Simulation summary

Crystal; Space group; System; Functional; Remark; Result
Ag3RuCl6; R3, #146; -; r2SCAN+rVV10; -; "max. atomic moment 0.69 μB; μ0M 0.00 T; energy advantage of parallel spin alignment over the best alternative arrangement -3 meV per magnetic atom"
PdGaF7; P21/c, #14; -; r2SCAN+rVV10; -; theoretical minimum direct band gap 0.83 eV
Gd3RuO7; Cmc21, #36; -; r²SCAN; -; energy by which the lowest altermagnetic ordering is favored over its best non-AM competitor -1.4 meV per magnetic atom
Cr2Ge3O10; Cm, #8; -; r2SCAN+rVV10; -; "shear modulus G 134 GPa; Young's modulus (Y) 342 GPa"
MnIr7; Fm-3m; -; r²SCAN; -; magnetic moment per atom 0.00 Bohr magnetons per atom
Ti5Ge; P-1, #2; -; r²SCAN; -; magnetic moment per atom 0.02 Bohr magnetons per atom
Mn3AlB; Pm-3m, #221; -; r²SCAN; -; "volumetric mass density 5.16 g/cm³; atomization energy per atom 4.07 eV atom⁻¹; N(EF) 0.439 per eV per atom"
TiCo6Ga; Fm-3m; -; GGA-PBEsol; -; K0 218 GPa
PbFe2TeO6; Cmc21, #36; -; r2SCAN+U; -; "max. atomic moment 3.79 μB; μ0M 0.00 T; energy advantage of parallel spin alignment over the best alternative arrangement -166 meV per magnetic atom"
Ti3FeN; Pm-3m, #221; -; r²SCAN; -; "volumetric mass density 5.25 g/cm³; energy relative to competing phases 130 meV/atom; atomization energy per atom 5.54 eV atom⁻¹; N(EF) 0.51 per eV per atom"
CoAu2Mo2Te5; R-3m, #166; -; r2SCAN+rVV10; the magnetic order is undecided; magnetic moment per atom 0.29 Bohr magnetons per atom
SrPtS3; Pnma; -; r²SCAN; -; K0 68 GPa
Al2Ge2O7; P1, #1; -; GGA-PBEsol; -; formation energy -2.30 eV atom⁻¹
Mo6Co5Si7; Ama2, #40; (001) surface, ISPIN = 1; r²SCAN; -; E_surf 2.55 J/m^2
CsMo2Br6Cl; I41/amd; -; r2SCAN+U; -; "max. atomic moment 2.24 μB; μ0M 0.00 T; energy advantage of parallel spin alignment over the best alternative arrangement -20 meV per magnetic atom"
PaMnCoSi2; P4/nmm, #129; (102) surface; r²SCAN; -; E_surf 1.90 J/m^2